Compound  Symmetry  Case  Theory  Remark  Result
bare Ge(100) slab with p(2×2) dimer buckling  -  C atom (bonded to H, C and S, and to Ge of the surface; one of 2 alike) of intact adsorbed thiophene, 0.78 nm⁻² coverage  PBEsol ΔSCF on r²SCAN+rVV10 geometries  not checked against measurements  core-level C 1s binding-energy shift (relative to C bonded to H, C and S in gaseous thiophene) -1.24 eV
gas-phase dissociative ionization e⁻ + Rh(iPr-amd)(C2H4) → Rh(iPr-amd)⁺ + C2H4 + 2 e⁻  -  iPr-amd: N,N'-diisopropylacetamidinato  ωB97M-V//ωB97X-D3(BJ)  not checked against measurements  thermochemical threshold energy at 0 K 7.94 eV
β-Si3N4(0001) with 6.0 NH2 and 6.0 NH per nm²  -  band of the antisymmetric N-C stretch of CH3 bonded to N (2 modes per cell) at the reacting site after the step N-H* + SiMe2(NMe2)2 → N-SiMe(NMe2)2* + CH4, 1.5 nm² cell  rev-vdW-DF2  the product may have lower forms  mean length of the stretching bonds 1.453 Å
amorphous multicomponent oxide with In, Ga and Zn cations in a mole ratio of 2:3:1  -  O atom (bonded to 2 Ga at 1.77 to 1.82 Å), melt-quench model no. 7, without defects  HSE06 on r²SCAN geometries  such values missed their lab check; a learned potential made the glass  quadrupole coupling C_Q of ¹⁷O 5.55 MHz
amorphous InGaO_x (In/Ga = 3/1)  -  In atom (bonded to 5 O; 2.70 Å from the defect) at an O vacancy (charge 0; the missing O was bonded to 3 In and 1 Ga; nearest metals In at 1.8 Å, In at 2.0 Å, Ga at 2.1 Å, In at 2.7 Å and Ga at 3.7 Å)  LAK on r²SCAN geometries  such values missed their lab check, which had only other elements; a learned potential made the glass; it may ionize in a larger cell; the sign means little, as η is near 1  quadrupole coupling C_Q of ¹¹⁵In -215 MHz
surface step Co(CO)2(ads) → Co(CO)(ads) + CO(ads) on Al/Co-terminated CoAl(110) with a preadsorbed AlCl coverage of 5.5 nm⁻²  -  surface cell area 0.91 nm²  optB88-vdW//rev-vdW-DF2  the same calculation in rev-vdW-DF2 missed its lab check on clean surfaces' barriers; no saddle, as the path falls straight to the products  energy of the proposed path's top above the separately adsorbed products 0.31 eV
antiparallel (AP) GaSe-type AlS on PtS2, stacked AbC BaaB from bottom to top  -  sites labeled bottom to top, uppercase for anions and lowercase for cations, strained to the same lattice parameter  HSE06 on r²SCAN+rVV10 geometries  not checked against measurements  valence band maximum relative to the vacuum above (at 0.27 of the way from Γ to K) -6.550 eV; share of the valence band maximum on layer 1 from the bottom 45 %; share of the valence band maximum on layer 2 from the bottom 55 %; conduction band minimum relative to the vacuum above (at 0.46 of the way from Γ to M) -4.275 eV; share of the conduction band minimum on layer 1 from the bottom 98 %; share of the conduction band minimum on layer 2 from the bottom 2 %
Si(111), with one OH on each top Si atom  -  ordered monolayer of the aminosilane C12H29NSi (O-H* + R-SiMe2(NMe2) → O-SiMe2R* + HNMe2, R = octyl), Γ = 2.23 molecules nm⁻², 2/cell  optB88-vdW on rev-vdW-DF2 geometries  not checked against measurements  reaction energy per molecule (from the uncoated surface and the gas, negative if favourable) -1.59 eV
O loss from adsorbed HCOOH to give CHOH* and O* on Rh(111) after preadsorption of 1.3 C5H5 per nm²  -  surface cell area 1.57 nm²  optB88-vdW//rev-vdW-DF2  the same calculation in rev-vdW-DF2 missed its lab check on clean surfaces' barriers; any barrier to entering the layer is left out  energy of the transition state relative to the gas-phase reactant 0.20 eV
the reaction Ir(acac)(CO)* → Ir(CO)* + acac* on Ir(100)  -  acac: acetylacetonate  optB88-vdW//rev-vdW-DF2  the same calculation in rev-vdW-DF2 missed its lab check; the saddle is mainly another motion than the bond's breaking  activation barrier from the adsorbed reactant 0.60 eV
hexagonal WC  No. 187  WC-type, [0001] tension under a constant hydrostatic tensile stress of 2 GPa, other stress components relaxed, stress and strain relative to the hydrostatic state  r2SCAN  past the first instability in r2SCAN  transverse strain (perpendicular to the load and to [2-1-10], at 12.5% tensile strain) -1.8 %; transverse strain (perpendicular to the load and to [2-1-10], at 15% tensile strain) -2.0 %; transverse strain (perpendicular to the load and to [2-1-10], at 17.5% tensile strain) -2.3 %; transverse strain (perpendicular to the load and to [2-1-10], at 20% tensile strain) -2.6 %; transverse strain (perpendicular to the load and to [2-1-10], at 22.5% tensile strain) -3.0 %; transverse strain (perpendicular to the load and to [2-1-10], at 25% tensile strain) -3.4 %
fluorinated α-Al2O3(0001) with 10.2×10¹⁴ F/cm²  -  reaction Al(NMe3)2* + 3 F* → Al vacancy + AlF3(NMe3)2(g) at a top Al atom (originally bonded to 3 F and 3 O), reconstructed surface, 1.37 nm² cell  RPBE//r²SCAN+rVV10  not checked against measurements; a state may be metastable; the surface has many rebuilt forms, and lower ones may exist  desorption energy of the etch product 1.45 eV
gaseous RuCp(allyl)  -  name: (allyl)(cyclopentadienyl)ruthenium  binary-encounter-Bethe (BEB) theory on G0W0 levels//ωB97X-D3(BJ)  not checked against measurements  total electron-impact ionization cross section at 8 eV 0.369 Å²; total electron-impact ionization cross section at 10 eV 1.80 Å²; total electron-impact ionization cross section at 12 eV 3.75 Å²; total electron-impact ionization cross section at 15 eV 7.17 Å²; total electron-impact ionization cross section at 20 eV 13.1 Å²; total electron-impact ionization cross section at 30 eV 21.4 Å²
gaseous SnCl2(OiPr)  -  name: dichloro(isopropoxo)tin  G0W0@ωB97X-D3(BJ)//ωB97X-D3(BJ)  not checked against measurements  binding energy of occupied level 25 (counted from the highest, with levels of like energy grouped) 25.1 eV; binding energy of occupied level 26 (counted from the highest, with levels of like energy grouped) 30.5 eV
elementary step RuO3(OH)* + H* → RuO3* + H2O* on Al/Ru-terminated RuAl(110)  -  -  optB88-vdW//rev-vdW-DF2  the same calculation in rev-vdW-DF2 missed its lab check; the saddle is only one stage's, and another may be higher; DFT didn't follow the whole path  activation barrier from the separately adsorbed reactants 1.43 eV
solid Cu4Ni2(dmae)4(acac)2(OH)2Cl4  -  molecular crystal, space group P21/c, 2 formula units per primitive cell  rev-vdW-DF2  the crystal's electronic state is unsure  density 1.700 g/cm³; lattice constant along the unique axis 10.611 Å
ligand exchange Sb(N(CH3)2)3 + BH3 → SbH(N(CH3)2)2 + BH2N(CH3)2 in the gas phase  -  -  ωB97M-V//ωB97X-D3(BJ)  -  Eckart tunneling factor at the highest transition state (100 °C) 1; Eckart tunneling factor at the highest transition state (200 °C) 1; Eckart tunneling factor at the highest transition state (300 °C) 1; Eckart tunneling factor at the highest transition state (400 °C) 1
orthorhombic Sb2Se3  No. 62  Sb-site Ca, 4c Wyckoff site, 6 Se neighbors, mean distance 2.95 Å  r²SCAN+rVV10 with HSE06 band edges  this method missed its lab check  highest stable charge 1 e; lowest stable charge -1 e
amorphous Ga2O3  -  Ga atom (bonded to 4 O at 1.84 to 1.92 Å), melt-quench model no. 7, without defects  HSE06 on r²SCAN geometries  such values missed their lab check; a learned potential made the glass  quadrupole coupling C_Q of ⁷¹Ga -21.0 MHz
Ge DB backed by three Ge atoms near the Ge(001)/SiO2 interface  -  1.1 Å into the Ge from interface 2, total charge 0, reaction: Ge• + HF → Ge-F + H  r²SCAN+rVV10  one path at one site in one model; a route with other bond changes is lower; not checked against measurements  energy of the transition state relative to the neutral dangling bond alone and HF in the gas 1.64 eV
B1 MgO  -  Li-Li pair (Li_{Mg}–Li_{Mg}), charge -1, spin 1/2, about C2v symmetry, nucleus: O with 6 Mg at 2.10 to 2.17 Å, 2.78 Å from the atom with the most spin  HSE06  HSE06, which gave the structure, may spread the hole too far  isotropic ¹⁷O hyperfine coupling a -12.7 MHz; axial ¹⁷O hyperfine coupling b (A∥ = a + 2b) -18.0 MHz; quadrupole coupling eQVzz/h of ¹⁷O -2.25 MHz; field-gradient asymmetry η 0.21; net spin on the atom (in its Voronoi cell) 0.105 electrons; net s spin on the atom (in its PAW sphere) 0.002 electrons
second intermediate in the aqueous cleavage of the Si-N bond of Si(OH)-NH at a corner of the cage Si4(NH)6, whose other corners bear H (a cluster model of silicon nitride) by H3PO4  -  3 further explicit waters, etchant at 1 mol/L, associative path; at this point: adduct  B3LYP-D4/C-PCM  -  Si-N distance (bond to the leaving group) 1.735 Å
Al2O3 on In0.5Ga0.5As(001) (As-term.)  -  O atom (bonded to 3 Al at 1.84 to 1.89 Å; 2.5 Å from the defect's centre; 3.4 Å into the amorphous Al2O3 from the interface) at an O vacancy (charge 0; 1.0 Å into the amorphous Al2O3 from the interface) in a stack  PBEsol ΔSCF on HSE06 geometries  atoms' shifts narrowly missed their lab check; one small model of the interface; the alloy is an ordered stand-in; includes a wider rearrangement of the stack  core-level O 1s binding-energy shift (relative to the same atom without the defect) -0.20 eV; initial-state part of the O 1s shift (relative to the same atom without the defect) -0.01 eV; final-state (screening) part of the O 1s shift (relative to the same atom without the defect) -0.19 eV
rutile GeO2  No. 136  Ar in an interstitial position  r²SCAN with HSE06 band edges  the carriers may be the host's own; a lower state may be missing  lowest stable charge 0.00 e
the reaction SiHCl3* → SiCl3* + H* on Ru/Si-terminated CsCl-type RuSi(110) precovered with 6.2 CO per nm²  -  0.97 nm² cell  rev-vdW-DF2  this method missed its lab check on clean surfaces' barriers; DFT didn't follow the whole path  activation barrier from the adsorbed reactant 0.29 eV; energy of the transition state relative to the gas-phase reactant -0.19 eV
rhombohedral LaAlO3  -  F-N pair (F_{O}–N_{O}), global-minimum configuration found for each charge state  r2SCAN  rough, as the host's stress is far from linear; the supercell may bias an open shell's anisotropy; not checked against measurements  slope of the formation energy with tensile biaxial strain in the (001) plane (charge +1, Fermi level at the valence band top) -71 meV/%; slope of the formation energy with tensile strain under uniaxial stress along [100] (charge +1, Fermi level at the valence band top, minimum over orientations) -48 meV/%; slope of the formation energy with tensile strain under uniaxial stress along [100] (charge +1, Fermi level at the valence band top, maximum over orientations) 9 meV/%
cubic ordered In0.25Al0.75As  No. 215  Al-site Rh, atomically ordered alloy  HSE06  -  highest stable charge 1 e; lowest stable charge -2 e
wurtzite AlN  No. 186  aluminum–nitrogen divacancy (v_{Al}–v_{N}), total magnetic moment 1 μB for q = +1 and 0 μB for q = 0, metastable configuration at q = 0  DD-r²SCAN  such barriers missed their lab check, and real ones can be far lower  Marcus capture barrier (hole capture at charge 0) 0.62 eV
H transfer to the surface (SiH3CH3* → SiH2CH3* + H*) on the Si-terminated (112) slab of tetragonal MoSi2 with a preadsorbed Br layer of 6.5 atoms nm⁻²  -  surface cell area 1.24 nm²  rev-vdW-DF2  this method missed its lab check on clean surfaces' barriers; the layer has a lower arrangement that the search missed; the surface itself rearranges; the layer rearranges into a higher form than its reference, and a lower one may exist; it binds differently on the clean surface  energy of the transition state less that on the clean surface, both relative to the gas 0.84 eV
Cu(111) (clean surface)  -  O atom (bonded to O, and to 2 Cu of the surface) of intact adsorbed HO2, 1.14 nm⁻² coverage  r²SCAN ΔSCF on r²SCAN+rVV10 geometries  not checked against measurements; at best metastable, as a reacted form is lower  core-level O 1s binding-energy shift (relative to O bonded to 2 H in gaseous H2O, after adding the adsorbate-free surface's work function) -4.32 eV; initial-state part of the O 1s shift (relative to O bonded to 2 H in gaseous H2O, after adding the adsorbate-free surface's work function) 1.86 eV; final-state (screening) part of the O 1s shift (relative to O bonded to 2 H in gaseous H2O, after adding the adsorbate-free surface's work function) -6.18 eV
bare GaN(10-10) surface  -  ordered monolayer of the carboxylic acid C12H24O2 (R-COOH → RCOO* + H*, R = undecyl, H* on a surface anion), Γ = 4.06 molecules nm⁻², 2/cell  rev-vdW-DF2  this kind of calculation missed its lab check; such tilts were far too large  mean tilt of the tails from the surface normal 42 degrees
amorphous GaZnO_x (Ga/Zn = 1/5)  -  O atom (bonded to 4 Zn; 3.40 Å from the defect) at an O vacancy holding one H (charge -1; as H on metal; the missing O was bonded to 4 Zn; nearest metals Zn at 1.6 Å, Zn at 1.7 Å, Zn at 1.7 Å, Zn at 2.2 Å and Zn at 3.5 Å)  r2SCAN  such values missed their lab check; a learned potential made the glass; metals trap two of the electrons, and in HSE06 such forms are almost never as stable as charge +1  quadrupole coupling C_Q of ¹⁷O 4.73 MHz; field-gradient asymmetry η 0.55